Calculated properties

Crystal & Space group & System & Theory & Remark & Result \\
\hline
V_O + 2 H near the a-HfO$_2$/a-InGa$_3$Zn$_2$O$_8$ interface & - & 1.4 angstroms inside the InGa$_3$Zn$_2$O$_8$ (amorphous) from interface 1 & r²SCAN & one site in one model; a metastable level in HSE06; the glass itself may hold the carrier; the passivant doesn't stay bonded at the defect; includes a wider rearrangement of the stack; the same calculation in HSE06 missed its lab check & transition level above valence band of amorphous InGa3Zn2O8 (+3/+2) 0.01 eV; transition level above valence band of amorphous InGa3Zn2O8 (+1/0) 1.63 eV \\
cubic BAs & F-43m & Li migration by the interstitial mechanism, path: the lowest for long-range travel, charge +1 & r²SCAN & not checked against measurements & migration barrier at a hydrostatic volume change of -1.5% 1.425 eV; migration barrier at a hydrostatic volume change of +1.5% 1.351 eV; migration barrier at -2% biaxial strain in the (001) plane in the most favourable orientation 1.460 eV; migration barrier at +2% biaxial strain in the (001) plane in the most favourable orientation 1.309 eV; migration barrier at -1% strain under uniaxial stress along [110] in the most favourable orientation 1.382 eV; migration barrier at +1% strain under uniaxial stress along [110] in the most favourable orientation 1.347 eV \\
diamond-cubic Ge & Fd$\bar{3}$m, no. 227 & Va$_{Ge}$-H$_{i}$, total spin moment of 1 μB in the -2 charge state and 0 μB in the -3 charge state & DD-r2SCAN + one-dimensional multiphonon theory with HSE06 coupling & less sure for a partly filled level; from an extrapolated curve; other routes probably dominate; such values missed their lab check badly, and real capture can be far faster & direct multiphonon capture cross-section at 300 K (electron capture at charge -2) 5.3e-17 cm² \\
perovskite-type NaTaO$_3$ & - & (001)-oriented film under +1% biaxial strain, space group P21/m & r2SCAN+rVV10 & not checked against measurements & mean bond length of Na 2.560 Å; shortest bond of Na 2.387 Å; effective coordination number of Na 8.1; largest displacement of Na from its ideal site 0.14 Å; mean bond length of Ta 1.984 Å; shortest bond of Ta 1.975 Å \\
an O vacancy with added N near the interface of amorphous Al2O3 on amorphous InGaZnO4 & - & 0.6 Å into the amorphous Al2O3 from interface 1 & HISS & one site in one model; not checked against measurements & binding energy (positive if bound) relative to a free N atom (charge 0 before and after) 6.40 eV \\
the gas-phase dissociation Si2H5 → SiH2 + SiH3 & - & - & CCSD(T)//ωB97X-D3(BJ) & not checked against measurements & bond dissociation energy at 0 K 2.39 eV \\
α-cristobalite SiO2(101) with 4.9 single silanols per nm² & - & band of the antisymmetric C-H stretch of CH3 bonded to C (the higher in wavenumber of 2 such; 2 modes per cell) at the reacting site after the step O-H* + Hf(MeCp)2Me(OMe) → O-Hf(MeCp)2(OMe)* + CH4, 1.6 nm² cell & r2SCAN+rVV10 & not checked against measurements; the product may have lower forms & infrared intensity (per cell, field normal to the surface) 1.4 km/mol \\
free-standing rutile (P42/mnm) TiO$_2$(101) slab with 6 cation layers & - & both in-plane lattice parameters strained by -2%, bare faces & HSE06 on r2SCAN+rVV10 geometries & not checked against measurements; the k-mesh can miss a band edge & ionisation energy (mean of both faces) 7.79 eV; electron affinity (mean of both faces) 4.16 eV; calculated band gap (counting any surface states) 3.64 eV \\
reaction Ti(CH3CH(CH3)O)2N* → Ti(CH3CH(CH3)O)2* + N* on N/Ti-terminated TiN(100) & - & - & rev-vdW-DF2 & this method puts whole depositions too far uphill & reaction energy (each species adsorbed separately) 2.52 eV \\
wurtzite AlN & - & Zn$_{i}$ center, electrically neutral & PBEsol & - & distance from Zn to N (the nearest N) 1.92 Å; stretching force constant between Zn and N (the nearest N) 10.3 eV/Å²; distance from Zn to Al (the nearest Al) 2.23 Å; stretching force constant between Zn and Al (the nearest Al) 11.2 eV/Å²; distance from Zn to N (the 2nd to 3rd nearest N) 2.32 Å; stretching force constant between Zn and N (the 2nd to 3rd nearest N) 0.8 eV/Å² \\
clean Cu(111) surface & - & HfCl4 adsorbed on a full inhibitor layer of trichloro(propyl)silane (bound by Si(nPr)Cl3 → SiC3H7Cl2* + Cl*; 2.0 per nm²), less one molecule per cell,, A = 1.48 nm², P = 10 Pa & transition-state theory on optB88-vdW//r2SCAN+rVV10 & not checked against measurements; with estimated vibrations & log10 of the equilibrium fractional coverage by the intact molecule, ignoring reactions (250 °C) -1.4 \\
transition state of the gas-phase ligand exchange Cu(Me-amd) + BH3 → CuH + BH2N(C(CH3)(NCH3))(CH3) & - & singlet path, step 2 of 2; Me-amd: N,N'-dimethylacetamidinate & ωB97X-D3(BJ) & - & Cu-N distance (bond that the reaction breaks) 1.95 Å; Cu-N Mayer bond order (bond that the reaction breaks) 0.48; B-H distance (bond that the reaction breaks) 2.30 Å; B-H Mayer bond order (bond that the reaction breaks) 0.18; Cu-H distance (bond that the reaction forms) 1.50 Å; Cu-H Mayer bond order (bond that the reaction forms) 0.79 \\
polar orthorhombic (Pca21) HfO$_2$ with 12.5% Si on the cation sites, the dopants filling adjacent cation planes in turn, normal to the a axis & - & σ = 0, Hf$_{28}$Si$_4$O$_{64}$ supercell & HSE06 on r2SCAN+rVV10 geometries & not checked against measurements & calculated band gap (counting any defect levels) 5.74 eV \\
zinc-blende GeSi & F$\bar{4}$3m, no. 216 & Al$_{Ge}$ center, ordered cell, defect charge -1, defect density 1e20 cm⁻³, scattering by free carriers not included & PBEsol (partly with r2SCAN force constants) + T-matrix and Boltzmann transport & the same calculation in r2SCAN missed its lab check on dopants that give free carriers; the real, disordered material conducts heat much less well & lattice thermal conductivity at 300 K (free paths limited by boundaries to 20 nm) 8.54 W/(m K); lattice thermal conductivity at 300 K (free paths limited by boundaries to 100 nm) 19.9 W/(m K); lattice thermal conductivity at 300 K (free paths limited by boundaries to 1000 nm) 41.8 W/(m K) \\
wurtzite Al$_{0.83}$Sc$_{0.17}$N with 8.33% Y on the cation sublattice & - & cell and ions relaxed to zero stress, single Al$_{36}$Sc$_8$Y$_4$N$_{48}$ SQS cell & r2SCAN+rVV10 & the same calculation in HSE06 missed its lab check & calculated band gap (counting any defect levels) 3.84 eV \\
amorphous WO3 with 4.1 OH per nm² (a model of tungsten's native oxide) & - & reaction [C4H9O3P]H* + Ru(EtCp)2 → [C4H9O3P]Ru(EtCp)* + EtCpH (Ru(EtCp)2 = bis(ethylcyclopentadienyl)ruthenium) at a full inhibitor layer of butylphosphonic acid (bound by BuPO3H2 + OH* → PC4H10O3* + H2O; 1.4 per nm²), less one molecule per cell,, 1.46 nm² cell, gas at 10 Pa & transition-state theory on rev-vdW-DF2//r2SCAN+rVV10 & not checked against measurements; one patch of a glass that a learned potential made; with estimated vibrations & log10 of the rate constant of the reaction from the adsorbed state in s⁻¹ (250 °C) -8.5 \\
RuCpEt(CO)2 adsorbed on diamond(100)-(2×1), with one H on each dimer atom & - & molecular adsorbate, areal density 0.99 nm⁻² & r2SCAN+rVV10 & - & deformation energy of the surface 0.00 eV; deformation energy of the adsorbate 0.00 eV; interaction energy of the deformed adsorbate and surface -0.58 eV; nonlocal dispersion term of the adsorption energy -0.49 eV \\
surface formed by adsorbing 1.1 HF per nm² on hydroxylated MgO(111) with 13.1 bridging OH groups per nm² & - & reaction HF(g) → HF(surface, split or whole), 0.92 nm² surface cell & r2SCAN+rVV10 & not checked against measurements; a rebuilt layer, which a real surface needn't reach & mean reaction energy (from zero up to this coverage) -1.55 eV \\
a-In–Ga–Zn–O with cation ratio In:Ga:Zn = 1:3:2 & - & Zn atom (bonded to 4 O; 2.52 Å from the defect) at interstitial H (charge +1; as a hydroxyl; nearest metals Zn at 2.4 Å, Zn at 2.5 Å, Ga at 2.6 Å, Zn at 2.7 Å and In at 2.7 Å) & r²SCAN & not checked against measurements; a learned potential made the glass; without the cell's charged background, about 0.2 eV higher per unit of positive charge; with the core hole its sign may differ & initial-state Zn 1s binding-energy shift (relative to its element's mean in the defect-free film) 0.05 eV; initial-state Zn 1s binding-energy shift (relative to the same atom without the defect) 0.32 eV \\
H-transfer step from adsorbed CH$_3$C(C)O to the Mo(321) surface, CH$_3$C(C)O* → CH$_2$C(C)O* + H* & - & - & harmonic transition-state theory on r2SCAN+rVV10//rev-vdW-DF2 & the same calculation in rev-vdW-DF2 missed its lab check on barriers & log10 of the forward rate constant in s⁻¹ (200 °C) 7.5; log10 of the forward rate constant in s⁻¹ (300 °C) 8.4; log10 of the forward rate constant in s⁻¹ (400 °C) 9.1; log10 of the backward rate constant in s⁻¹ (300 °C, per site at unit coverages) 5.9 \\
baddeleyite-type HfO$_2$ & - & N$_{O}$-H$_{i}$, O site, CN = 3 (Hf), d$_{avg}$ = 2.08 Å, M = 1 μB (q = +1), 0 μB (q = 0) & HISS + one-dimensional multiphonon theory with HSE06 coupling & one charge is never the lowest (negative U); the host also self-traps holes; other routes probably dominate; such values missed their lab check badly, and real capture can be far faster & direct multiphonon capture cross-section at 300 K (hole capture at charge 0) 1.4e-17 cm² \\
Σ11 (113) symmetric tilt grain boundary about the [1$\bar{1}$0] axis in fluorite CoSi$_2$, with Cu substituting for Co & - & solute coverage 2.13 atoms/nm² & r²SCAN & the solute's site lies off the boundary plane & shortest Cu-Si distance 2.34 Å; shortest Cu-Co distance 2.66 Å; expansion normal to the boundary, relative to the clean one 0.02 Å \\
gas-phase dissociative electron attachment e⁻ + IrCp(CO)(NCMe) → Ir(CO)(NCMe)⁻ + Cp & - & NCMe: acetonitrile & r2SCAN-D4//ωB97X-D3(BJ) & not checked against measurements; a ground state's spin is unsure & thermochemical threshold energy at 0 K 2.30 eV \\
gaseous CdI2 & - & name: cadmium diiodide & PBE0-D3(BJ)//ωB97X-D3(BJ) & - & vertical ionization energy 9.20 eV \\
low-density amorphous structure of InGaZnO$_4$ at 5.53 grams per cubic centimetre & - & Zn atom (bonded to 4 O; 3.67 Å from the defect) at an O vacancy (charge 0; the missing O was bonded to 1 In and 2 Ga; nearest metals Ga at 1.6 Å, In at 1.7 Å, Ga at 2.5 Å, Zn at 3.0 Å and Ga at 3.5 Å) & r²SCAN & not checked against measurements; a learned potential made the glass; with the core hole its sign may differ & initial-state Zn 1s binding-energy shift (relative to its element's mean in the defect-free film) -0.24 eV; initial-state Zn 1s binding-energy shift (relative to the same atom without the defect) 0.03 eV \\
H-transfer step from adsorbed CH$_3$CHNHCH$_3$ to the Ir(111) surface, CH$_3$CHNHCH$_3$* → CH$_3$CNHCH$_3$* + H* & - & - & harmonic transition-state theory on optB88-vdW//rev-vdW-DF2 & the same calculation in rev-vdW-DF2 missed its lab check on barriers & log10 of the forward rate constant in s⁻¹ (200 °C) 8.2; log10 of the forward rate constant in s⁻¹ (300 °C) 9.0; log10 of the forward rate constant in s⁻¹ (400 °C) 9.6; log10 of the backward rate constant in s⁻¹ (300 °C, per site at unit coverages) 6.4 \\
first transition state in the aqueous oxidation of the Si-Si bond of Si(OH)-Si under the dimer of a nine-atom cage cut from Si(100) and capped with H (a cluster model of silicon) by H2O2 & - & 3 further explicit waters, etchant at 1 mol/L, multistep oxidation; at this point: Si-O forms and H transfer & ωB97M-V/SMD//B3LYP-D4 & - & Si-Si Wiberg bond order (bond to the leaving group) 0.82; intrinsic atomic orbital charge on the central Si 0.68 e; intrinsic atomic orbital charge on the leaving Si 0.07 e; Si-O Wiberg bond order (forming bond) 0.32 \\
(10$\bar{1}$4) surface of NiCl$_2$ & - & reaction Ni* + pyridine(g) → Ni(py)* (py = pyridine) at a top Ni atom (originally bonded to 5 Cl), 1.44 nm² surface cell & HSE06-D3(BJ)//r2SCAN+rVV10 & not checked against measurements & reaction energy of the ligand's uptake -1.35 eV \\
vacant O site near the interface of the HfO$_2$/SiO$_2$ stack on the (001) face of Si & - & 2.1 Å into the amorphous SiO2 from interface 3, the second interface of SiO2 with HfO2, total charge 0, reaction: Si-Si + H2 → Si-H + H-Si & HISS + transition-state theory with a kT/h prefactor & one path at one site in one model; may include a change elsewhere in the stack; not checked against measurements & log10 of the zero-point-corrected forward rate per second (at 125 °C) -13.2; log10 of the zero-point-corrected forward rate per second (at 400 °C) -2.3; log10 of the zero-point-corrected reverse rate per second (at 125 °C) -34.2; log10 of the zero-point-corrected reverse rate per second (at 400 °C) -14.7 \\
gaseous MoO2Br⁺ & - & singlet, cation of: bromodioxomolybdenum & ωB97X-D3(BJ) & - & Mo-O distance (center to ligand) 1.636 Å; Mo-Br distance 2.323 Å; Br-Mo-O angle 109 degrees; O-Mo-O angle 105 degrees \\
Σ39 (752)[-111] symmetric tilt grain boundary in fcc Rh & - & - & r²SCAN & - & shortest Rh-Rh distance 2.46 Å \\
the gas-phase dissociative electron attachment e⁻ + SiCl2(NMe2) → SiCl(NMe2)⁻ + Cl & - & - & B2GP-PLYP-D3(BJ)//ωB97X-D3(BJ) & not checked against measurements & thermochemical threshold energy at 0 K 2.48 eV \\